Relaxed structures from a DFT study of Nb on Zr's site next to a vacancy of O in ZrO2 (P21/c); on the O site with 3 Zr at a mean 2.09 Å

They can include metastable forms, forms that only their symmetry keeps from distorting, and reference structures, such as a clean host or a free molecule. Many lattices were held, and may come from another functional. Learned potentials proposed many of the starting structures, and made any amorphous part.

A supercell with the defect (1 Nb, 95 O and 47 Zr atoms, charge +2, net moment 1 μB), relaxed in HSE06:
143
Lattice="-4.2917 -10.4497 -5.2508 4.2917 -10.4497 5.2508 -11.1685 5.2249 5.2802" pbc="T T T"
Zr -3.369 -10.232 -3.713
O -4.942 -9.098 -2.776
O -4.496 -11.779 -2.493
O -4.494 -6.56 -2.499
O -7.733 -9.493 -1.887
O -2.595 -4.284 -1.853
O -2.634 -14.807 -1.812
O -2.616 -9.546 -1.838
Zr -6.062 -10.663 -1.517
Zr -6.058 -5.461 -1.521
Zr -3.82 -13.282 -1.09
Zr -8.967 -8.055 -1.086
Zr -3.807 -8.05 -1.095
O -2.103 -17.483 -0.867
O -2.104 -12.177 -0.792
O -7.27 -12.129 -0.76
O -12.409 -6.946 -0.761
O -7.266 -6.92 -0.764
O -2.098 -6.922 -0.762
O -0.239 -19.721 -0.196
O -5.382 -14.413 -0.105
O -0.217 -14.423 -0.131
O -10.527 -9.181 -0.101
O -5.349 -9.174 -0.119
O -0.236 -9.195 -0.114
O -10.54 -3.952 -0.1
O -5.363 -3.951 -0.135
O -0.226 -3.954 -0.122
O -4.917 -11.721 0.138
O -10.077 -6.493 0.144
O -4.928 -6.492 0.13
O -3.025 -3.487 0.746
O -3.05 -13.961 0.805
O -8.179 -8.765 0.781
O -3.001 -8.741 0.8
O -13.388 -3.501 0.811
O -8.193 -3.524 0.794
Zr -1.347 -18.091 1.083
Zr -1.352 -12.859 1.097
Zr -6.487 -12.827 1.118
Zr -11.629 -7.623 1.125
Zr -6.491 -7.613 1.116
Zr -1.325 -7.598 1.097
Zr -11.655 -2.395 1.124
Zr -6.499 -2.39 1.111
Zr -1.335 -2.383 1.128
Zr 0.91 -10.321 1.426
Zr 0.903 -15.463 1.522
Zr -9.391 -10.235 1.536
Zr -4.225 -10.223 1.535
Zr -9.399 -5.005 1.549
Zr -4.251 -4.986 1.513
Zr 0.907 -5 1.532
Zr -4.251 0.213 1.532
Zr -4.253 -15.437 1.559
O -2.559 -16.632 1.817
O -2.488 -11.323 1.844
O -2.55 -6.113 1.83
O -7.692 -11.362 1.871
O -12.843 -6.127 1.861
O -7.704 -6.147 1.879
O -7.692 -0.91 1.857
O -2.55 -0.927 1.862
O -5.811 -14.325 2.527
O -0.656 -14.334 2.503
O -10.964 -9.131 2.526
O -5.785 -9.105 2.518
O -10.972 -3.888 2.528
O -5.819 -3.877 2.506
O -0.661 -3.854 2.51
O -5.812 1.338 2.529
O -0.335 -9.125 2.625
O -0.164 -11.791 2.737
O -5.371 -17.013 2.76
O -10.514 -11.819 2.763
O -5.34 -11.783 2.767
O -10.515 -6.583 2.768
O -5.355 -6.555 2.766
O -0.256 -6.529 2.753
O -10.519 -1.349 2.778
O -5.353 -1.335 2.757
O -8.636 -14.768 3.424
O -3.467 -14.773 3.409
O -8.615 -9.534 3.424
O -3.425 -9.515 3.415
O -8.642 -4.324 3.448
O -3.479 -4.28 3.387
O -8.627 0.872 3.442
Zr -12.078 -10.68 3.735
Zr -6.918 -10.674 3.744
Zr -1.757 -10.679 3.749
Zr -12.086 -5.452 3.735
Zr -6.925 -5.44 3.747
Zr -1.821 -5.406 3.721
Zr -6.927 -15.895 3.753
Zr -12.073 -0.213 3.752
Zr -6.918 -0.235 3.752
Zr 0.473 -13.284 4.133
Zr -9.824 -13.288 4.16
Zr -4.679 -13.285 4.168
Zr -9.824 -8.077 4.161
Zr -4.675 -8.052 4.16
Zr -9.834 -2.832 4.181
Zr -4.684 -2.811 4.165
Zr -9.793 2.342 4.192
Zr 0.36 -7.903 4.252
O 2.214 -12.004 4.432
O -8.132 -12.155 4.49
O -2.96 -12.154 4.468
O -8.157 -6.893 4.54
O -2.973 -6.915 4.489
O -8.124 -1.736 4.495
O -6.255 -9.165 5.147
O -6.24 -3.945 5.148
O -1.13 -9.161 5.165
O -10.981 -11.753 5.398
O -5.794 -11.721 5.395
O -0.624 -11.716 5.369
O -10.945 -6.511 5.379
O -5.8 -6.492 5.405
O -0.636 -6.505 5.387
O -10.936 -1.274 5.413
O -5.792 -1.273 5.39
O -10.917 3.927 5.413
O 1.297 -8.86 5.88
O -3.898 -3.519 6.039
O -9.069 -8.72 6.073
O -3.929 -8.738 6.063
O -9.079 -3.531 6.131
O -9.056 1.705 6.077
Zr -7.362 -7.622 6.37
Zr -2.247 -7.629 6.395
Zr -7.366 -2.407 6.383
Zr -5.114 -10.243 6.794
Zr -5.098 -4.984 6.778
O -8.563 -11.351 7.122
O -3.421 -6.129 7.117
O -8.552 -0.892 7.102
O -8.539 -6.049 7.236
O -6.662 -9.104 7.777
O -6.715 -3.936 7.799
O -6.22 -6.575 8.048
Nb -7.612 -5.557 9.059
